1. bare Cu(111) surface, surface Cu atom (bonded to 9 Cu, and to 2 C of the adsorbate; 0.2 Å above the adsorbate-free surface's top heavy atom) beside intact adsorbed tricarbonyl(1,3-cyclohexadiene)ruthenium, at a coverage of 1.14/nm²: r2SCAN on r2SCAN+rVV10 geometries (remark: partly dissociated, with a bond stretched by over 18%; at best metastable, as a reacted form is lower) ground-state Bader charge of Cu 0.12 e, final-state partial charge on Cu from Bader analysis, including the charge of the core hole 0.61 e